Simulation summary

the gas-phase ion-pair formation e⁻ + Ru(EtCp)Et → Ru(EtCp)⁺ + C2H5⁻ + e⁻ was studied in ωB97M-V//ωB97X-D3(BJ) (remark: not checked against measurements), where its E$_{th}$ (thermochemical, 0 K) equals 8.89 eV.